Calculated properties

[r²SCAN] RbTeO3 (Fm-3m, No. 225): clamped-ion permittivity ε_∞ computed with the r2SCAN functional = 8.14
[r²SCAN] GaTl2LiF6 (Fm-3m, No. 225): clamped-ion permittivity ε_∞ computed with the r2SCAN functional = 3.04
[r²SCAN] GaLa3O6 (Cmc2_1, No. 36): clamped-ion permittivity ε_∞ computed with the r2SCAN functional = 4.03
[r²SCAN] Cs4Br9Cl3 (Pm, No. 6): clamped-ion permittivity ε_∞ computed with the r2SCAN functional = 3.37
[r²SCAN] scheelite-type potassium pertechnetate: clamped-ion permittivity ε_∞ computed with the r2SCAN functional = 2.71
[r²SCAN] TlRbCl2 (Fm-3m, No. 225): clamped-ion permittivity ε_∞ computed with the r2SCAN functional = 3.62
[r²SCAN] InSiTe3 (R-3, No. 148): clamped-ion permittivity ε_∞ computed with the r2SCAN functional = 11.82
[r²SCAN] orthorhombic magnesium germanium nitride (Pna2_1, No. 33): clamped-ion permittivity ε_∞ computed with the r2SCAN functional = 4.64
[r²SCAN] SbAsO4 (Pnma, No. 62): clamped-ion permittivity ε_∞ computed with the r2SCAN functional = 3.40
[r²SCAN] chalcopyrite copper aluminum sulfide: clamped-ion permittivity ε_∞ computed with the r2SCAN functional = 5.99
[r²SCAN] KSbBr4 (Pnna): clamped-ion permittivity ε_∞ computed with the r2SCAN functional = 3.89
[r²SCAN] LiTi2(PO4)3 (R-3c): clamped-ion permittivity ε_∞ computed with the r2SCAN functional = 3.58